* titanium aluminum nitride Ti2AlN (#194), H bound to the Al vacancy, H coordinated by 3 Ti: r2SCAN meta-GGA (remark: not checked against measurements) Eb of interstitial H to the vacancy (no ZPE, Eb > 0 for attraction) 1.21 eV, interstitial H–vacancy binding energy including zero-point energy (positive = attractive) 1.20 eV
* Ni3Si (trinickel silicide) (#221), H bound to the Si vacancy, H coordinated by 3 Ni: RPBE on rescaled r2SCAN geometries (remark: not checked against measurements) Eb of interstitial H to the vacancy (no ZPE, Eb > 0 for attraction) 0.29 eV, Eb(H–vacancy) for interstitial H (positive = bound, incl. r²SCAN ZPE) 0.28 eV